Computed values

formula & case & functional & remark & result \\
\hline
H-capped Si(111) (every first-layer Si bearing a single H) & ordered monolayer of the alkene C6H12 (Si-H* + R-CH=CH2 → Si-CH2CH2R*, R = butyl), 5.21 × 10¹⁴ molecules/cm², 2 per cell & optB88-vdW on rev-vdW-DF2 geometries & not checked against measurements & reaction energy per molecule relative to the uncoated surface and gas-phase molecules (negative = favorable) -1.46 eV \\
(110) face of bare molybdenum & ordered monolayer of the phosphonic acid C12H11O3P (R-PO(OH)2 → RPO3H* + ½ H2, R = biphenyl-4-yl), 4.09 × 10¹⁴ molecules/cm², 2 per cell & optB88-vdW on rev-vdW-DF2 geometries & not checked against measurements & reaction energy per molecule relative to the uncoated surface and gas-phase molecules (negative = favorable) -3.70 eV \\
(111) face of bare copper & ordered monolayer of the amine C4H11N (R-NH2 → RNH2*, R = butyl), 3.64 × 10¹⁴ molecules/cm², 1 per cell & r²SCAN+rVV10 on rev-vdW-DF2 geometries & not checked against measurements & reaction energy per molecule relative to the uncoated surface and gas-phase molecules (negative = favorable) -1.04 eV; WF of the uncoated surface 4.95 eV \\
pristine α-Al$_{2}$O$_{3}$(0001) & ordered monolayer of the sulfonic acid C10H5F17O3S (R-SO3H → RSO3* + H*, R = 1H,1H,2H,2H-perfluorodecyl, H* on a surface anion), 3.41 × 10¹⁴ molecules/cm², 2 per cell & BEEF-vdW on rev-vdW-DF2 geometries & not checked against measurements & reaction energy per molecule relative to the uncoated surface and gas-phase molecules (negative = favorable) -3.29 eV \\
bare Co(0001) & ordered monolayer of the thiol C8H18S (R-SH → RS* + ½ H2, R = octyl), 5.44 molecules per nm², 2 per cell & BEEF-vdW on rev-vdW-DF2 geometries & not checked against measurements & reaction energy per molecule relative to the uncoated surface and gas-phase molecules (negative = favorable) -1.68 eV; WF of the uncoated surface 5.14 eV \\
(0001) face of bare ruthenium & ordered monolayer of the phosphonic acid C12H24F3O3P (R-PO(OH)2 → RPO3H* + ½ H2, R = 12,12,12-trifluorododecyl), 3.17 × 10¹⁴ molecules/cm², 1 per cell & r²SCAN+rVV10 on rev-vdW-DF2 geometries & not checked against measurements & reaction energy per molecule relative to the uncoated surface and gas-phase molecules (negative = favorable) -3.24 eV; WF of the uncoated surface 5.17 eV \\
adsorbate-free monoclinic HfO$_{2}$(-111) surface & ordered monolayer of the thiol C11H25NS (R-SH → RS* + H*, R = 11-aminoundecyl, H* on a surface anion), 4.58 × 10¹⁴ molecules/cm², 2 per cell & rev-vdW-DF2 & not checked against measurements; protons moved, so the layer isn't quite the equation's product & reaction energy per molecule relative to the uncoated surface and gas-phase molecules (negative = favorable) -2.13 eV; ΔE$_{rxn}$ per unit area (vs uncoated surface + gas, negative if exothermic) -9.8 eV/nm² \\
bare anatase TiO2(101) & ordered monolayer of the thiol C11H22S (R-SH → RS* + H*, R = undec-10-enyl, H* on a surface anion), 5.17 molecules per nm², 2 per cell & optB88-vdW on rev-vdW-DF2 geometries & not checked against measurements; protons moved, so the layer isn't quite the equation's product & reaction energy per molecule relative to the uncoated surface and gas-phase molecules (negative = favorable) -1.95 eV \\